Computed values

Within DFT-LDA, the (11-20) facet of InGaNAs (space group P3m1, #156) (film thickness 3.5 Å) is found to have an EA of 4.11 eV.

Within DFT-LDA, a slab model of the (110) surface of AgGaS2 (roughly 8 angstroms thick, using the ordered phase's crystallographic axes, outermost sulfur atoms replaced by tellurium) is found to have an ionization energy of 5.76 eV.

The (010) surface of Hf2ZrTiO8 (space group Cmm2) (10.2 Å film) was studied in SevenNet-0 (machine-learned potential), where its γ_surf equals 0.92 J/m2.

SrPbHfRuO6 (space group Pmmm, #47) was studied in DFT (PBE), where its E_form equals -2.17 eV atom⁻¹.